| compound | space group | system | functional | result |
|---|---|---|---|---|
| TaNbNi | Fmmm, orthorhombic | - | DFT (r2SCAN) | density of states within about 0.2 eV of the Fermi level 0.982 states/eV per atom |
| Zr5TaGe4 | P4/m, tetragonal | under biaxial strain of -2% in the (001) plane | PET-OMAD-S (machine-learned potential) | energy relative to the unstrained cell 10.89 meV/atom; mean in-plane stress, positive in tension -4.896 GPa |
| CaSiP2O8 | C2/c, monoclinic | [001] axis strained by -3.6%, remaining dimensions unchanged | hybrid DFT (HSE06) | calculated smallest direct gap 8.118 eV |
| BaYNaTe3 | Cmcm, orthorhombic | lattice fixed to that of BaYAgTe3 | DFT (PBEsol) | elastic Debye temperature 206.5 K |
| In3AlN3As | Pm | +2.4% biaxial strain in the (100) plane | DFT-LDA | volume 17.0 Å³ per atom |
| CH4N2Te | P4/nmm, tetragonal | - | HSE06+D3(BJ) | calculated smallest direct gap 3.806 eV |
| RhPd7 | Fm-3m | - | DFT (r2SCAN) | volume 14.9 Å³ per atom |
| LiCd2GaTe4 | I-42m, tetragonal | - | DFT (PBEsol) | calculated smallest direct gap 1.255 eV |